Simulation summary

With r²SCAN+rVV10, we obtain for C₁₀H₁₈Cu₂N₄O₁₀ [#2] a mean Bader charge (N) of -1.16 e, a mean Bader charge (H) of 0.44 e, a mean Bader charge (Cu) of 1.16 e, a mean Bader charge (C) of 0.69 e and a mean Bader charge (O) of -1.25 e.
With r²SCAN, we obtain for Cs₃AgMg₂Br₈ [#164] a r2SCAN gap without the coupling of 3.74 eV.